TiTaCo2 [P4/mmm] was studied in WC (remark: doubtful: it includes the strain energy of another functional's geometry), where its formation energy per atom equals -0.29 eV atom⁻¹. Fe2Co3Pt3 [P-4m2] (+4.5% shear deformation between [001] and [100]) was studied in GGA-PBE, where its magnetization M equals 1.48 μB per atom.